Calculated properties

compound  space group  case  method  remark  result
Al(C2H5)3 adsorbed on Al-terminated γ-TiAl(110) precovered with 8.8 Cl per nm²  -  surface cell area 1.37 nm²  rev-vdW-DF2  the surface itself rearranges; the layer rearranges into a lower form than its reference; an adsorbed state may be short-lived; the search may have missed a lower arrangement of the layer; may include a further rebuilding of the surface; the layer is metastable  sum of net atomic Bader charges over the adsorbate 0.02 e; adsorption-induced work function change 0.10 eV; highest harmonic wavenumber of the adsorbate 2987 1/cm
elementary step cyclo[CCH2CH2CHCCHCH2CH]* + O* -> cyclo[CCHCH2CHCCHCH2CH]* + OH* on the Pt(111) surface  -  -  RPBE//rev-vdW-DF2  not checked against measurements  reaction energy E_rxn, non-interacting separate adsorbates -0.01 eV
Sn_4 on clean TiC(100)  -  lowest-energy non-flat-lying structure  r2SCAN+rVV10  -  d_min(Sn-Sn) in the cluster 2.85 Å; shortest adsorbate–C(surface) distance 2.24 Å; Q_Bader of the cluster 0.64 e; Hirshfeld-partitioned net spin moment on the supported cluster 0.0 Bohr magnetons; adhesion energy relative to the free cluster frozen in its supported geometry (positive = bound) 5.72 eV
the reaction CH2CCHC(CH2)O* → CH2C(O)CHCCH* + H* on Al-terminated NiAl(100)  -  -  rev-vdW-DF2  -  length of the breaking C-H bond in the transition state 1.65 Å; magnitude of the imaginary frequency at the transition state in the rigid-slab approximation 878 1/cm; q_ads(TS), net Bader charge -3.49 e; ZPE correction to Ea,fwd -0.14 eV
uncoated beta-Ga2O3(010)  -  ordered monolayer of the carboxylic acid C13H26O2 (R-COOH → RCOO* + H*, R = dodecyl, H* on a surface anion), surface density 1.46 molecules per nm², 1 in each cell  rev-vdW-DF2  this kind of calculation missed its lab check  SAM thickness (uncoated surface's top atom to molecules' top atom, H atoms excluded) 4.1 Å
Ag  Fm-3m  in shear on (001) along [110], other stresses relaxed  r2SCAN  -  minimum phonon frequency over q-points commensurate with a small supercell at a shear strain of 10.5% (excluding acoustic modes at Γ, imaginary given as negative) 1.23 THz
aqueous-phase rupture of the Ge–N linkage in GeF3-NH2, a molecular model of surface-oxidised germanium nitride, by HF together with H3O⁺  -  reactants plus 3 explicit H2O, preformed etchant complex conc. 1 M, associative mechanism  ωB97M-V/C-PCM//B3LYP-D4  this method missed its lab check; in ωB97M-V/SMD it lies below a neighboring minimum, so is no barrier from that side  relative Gibbs energy of TS2 (hydrogen transfer, 25 °C, separated reactants as zero) -1.7 kJ mol⁻¹
gaseous SiF(OH)  -  name: fluoro(hydroxo)silicon  binary-encounter-Bethe (BEB) theory on G0W0 levels//ωB97X-D3(BJ)  not checked against measurements  electron energy at the ionization cross section maximum 86 eV
initially unpassivated silicon (111), 2×2 adatom model with rest atoms, after adsorbing 15.6 bromine atoms per nm²  -  1.53 nm² surface cell  r2SCAN+rVV10  a rebuilt layer, which a real surface needn't reach; this method missed its lab check on level shifts  ΔE_vac vs. the unmodified surface (referenced to the potential deep in the slab) 0.94 eV
amorphous In-Ga-Zn oxide (In:Ga:Zn = 3:1:2)  -  O atom (bonded to 3 In and 1 Ga; 3.87 Å from the defect) at an O vacancy (charge +2; the missing O was bonded to 2 In, 1 Ga and 1 Zn; nearest metals In at 2.0 Å, Ga at 2.1 Å, In at 2.6 Å, Zn at 2.8 Å and Zn at 3.2 Å)  r2SCAN  such values missed their lab check; a learned potential made the glass; includes a lasting rearrangement of the glass; the sign means little, as η is near 1  ¹⁷O C_Q 3.14 MHz; EFG tensor asymmetry 0.90
amorphous mixed oxide of indium, gallium and zinc in the atomic proportions 1:2:1  -  Ga atom (bonded to 5 O at 1.90 to 1.99 Å), sample 6, generated by quenching, no defect introduced  r2SCAN with semicore states  such values missed their lab check; a learned potential made the glass  NQCC C_Q for Ga-71 -14.6 MHz
a-In-Ga-O (cation ratio In:Ga = 1:2)  -  Ga atom (bonded to 4 O; 3.38 Å from the defect) at an O vacancy (charge 0; the missing O was bonded to 1 In and 2 Ga; nearest metals Ga at 1.7 Å, In at 1.8 Å, Ga at 2.4 Å, Ga at 3.4 Å and Ga at 3.4 Å)  r2SCAN  such values missed their lab check; a learned potential made the glass; it may ionize in a larger cell; the sign means little, as η is near 1  NQCC C_Q for Ga-71 -13.8 MHz; EFG tensor asymmetry 0.96